Q: What does PBEsol give for Zn substituting for Co in Sc2Co3Pt (R-3m) (16.7% Zn)?
A: The lattice constant a is 4.847 Å, the lattice constant c is 12.69 Å, the mean distance from the doped site to its 12 nearest neighbours is 2.712 Å and the change in volume per atom is 1.963 %.

Q: What does PBEsol give for CoMo3V4 (P4/mmm)?
A: The lattice constant a is 3.013 Å and the lattice constant c is 11.85 Å.

Q: What does r2SCAN give for the (100) facet of ZnAu5Sr (I-4m2) (7.1 Å thick film) (remark: doubtful)?
A: The density of states within about 0.2 eV of the Fermi level is 0.234 states/eV per atom.

Task: estimate the r2SCAN result for Ti substituting for Cr in Cr2B (I4/mcm) (1 in 16).
Answer: density of states within about 0.4 eV of the Fermi level 0.734 states/eV per atom

Q: What does mBEEF give for AgKF6 (R-3m) (remark: doubtful)?
A: The electron effective mass is 3.29 m_e.

Q: What does HSE06 give for a neutral He interstitial defect (He(i)) in RbC (Pnma) (Rb-rich environment, 32 atoms per supercell)?
A: The formation energy is 0.3 eV.

Q: What does HSE03 give for Se substituting for C in Ti2AlC MAX phase (P63/mmc) (1 in 8)?
A: The density of states within about 0.4 eV of the Fermi level is 0.361 states/eV per atom.

Q: What does PBEsol give for the (010) surface of LaAu3Ge (Cm) (6.5 Å film)?
A: The density of states within about 0.2 eV of the Fermi level is 0.529 states/eV per atom.